DFT results

Within r2SCAN molecular dynamics, the recoil ejection of HfF from the surface of rearranged form of amorphous HfO2 with F, then modified (O replaced by 2 F: 1.7 per nm²) (kick along the outward normal to the group HfF as a whole, which has 5 Hf-O and 2 Hf-F bonds to the surface and whose Hf lies 3.35 Å below the highest atom, 1.19 nm² cell at 0 K, one trajectory after a recoil of 18.64 eV, the departing fragment being the kicked atoms with any ligands that hung on them, less any that have broken away) (remark: may be off, as the trajectory didn't conserve energy well; a learned potential made the glass) is found to have a F_restore on the departing fragment, t = 13.77 fs of 6.11 eV/Å, a F_restore on the departing fragment, t = 25.37 fs of 6.72 eV/Å, a F_restore on the departing fragment, t = 39.99 fs of 6.03 eV/Å, a F_restore on the departing fragment, t = 57.12 fs of 2.06 eV/Å, a F_restore on the departing fragment, t = 76.79 fs of 3.32 eV/Å and a F_restore on the departing fragment, t = 96.63 fs of 4.04 eV/Å.